LDA on r2SCAN+rVV10 geometries predicts that a free-standing (-111) film of 6 cation layers cut from monoclinic (P21/c) Hf0.5Zr0.5O2 (Hf and Zr in alternate planes, bare, doped with 1 La for Hf and 1 F for O per 44 Å² cell, dopants in the second cation layer) (remark: not checked against measurements) has a La dopant solution energy vs. hexagonal La₂O₃ and HF taken in and monoclinic HfO₂ and H₂O expelled of -0.169 eV per La and a Δ(E_vac,near − E_vac,far) on doping (faces near to and far from the dopants) of 0.45 eV.